{"formula": "antifluorite Rb2O", "sg": "Fm-3m", "case": "at 2 GPa", "xc": "evGW@r²SCAN", "calculated minimum direct energy gap [eV]": 4.609}
{"formula": "C4H8N3O4P", "sg": "P1, No. 1", "case": "under an applied pressure of 4.5 GPa", "xc": "MN12-SX", "calculated minimum direct energy gap [eV]": 4.501}